{"formula": "Sn2Ge4SiC", "sg": "No. 42", "case": "uniaxial strain ∥ [001]: +0.8%", "xc": "SevenNet-0 (machine-learned potential)", "remark": "doubtful: it relaxed to a cell whose proportions differ from the given one's by over 8%", "lowest zone-centre optic mode frequency (negative when imaginary) [cm^-1]": 59.07}
{"formula": "SnCdCu2S2Te2", "sg": "No. 5", "xc": "MACE-MPA-0 (machine-learned potential)", "atomic volume [Å^3/atom]": 26}
{"formula": "Lu2Si2O7", "sg": "C2/m", "case": "+1.5% biaxial strain in the (100) plane", "lab value": "Lu2Si2O7 (C2/m): refractive index = 1.74 (Ce-doped)", "xc": "DFT-PBEsol", "lowest zone-centre optic mode frequency (negative when imaginary) [cm^-1]": 90.26, "⟨ε_∞⟩": 3.314, "directionally averaged long-wavelength refractive index": 1.821}
{"formula": "La2RuPd", "sg": "P4/mmm", "xc": "rSCAN", "remark": "doubtful", "mean Fermi velocity ⟨v_F⟩ [10⁵ m/s]": 4.362}